Simulation summary

According to SevenNet-l3i5 (machine-learned potential), TaCoSi (R-3m) has a volume of 15.2 Å^3/atom.
According to DFT (LDA), Na<sub>2</sub>KCl<sub>3</sub> (#164) has a volume of 22.7 Å^3/atom.